First-principles data

ordered W₀.₅Mo₀.₅TeO₆ (space group P4/mmm) was studied in MACE-MPA-0 (machine-learned potential) (remark: doubtful: the cell and its end members may not have kept one structure), where its formation energy referenced to the P4/mmm phases of W₃MoO₁₂ and Te₃MoO₁₂ equals -32.58 meV per atom.